| crystal | system | theory | refractive index at λ = 589 nm from the Bethe–Salpeter equation | experiment |
|---|---|---|---|---|
| c-BP | -1.2% biaxial strain in the (111) plane | G0W0+BSE | 3.209 | unstrained BP (F-43m): refractive index = 3 |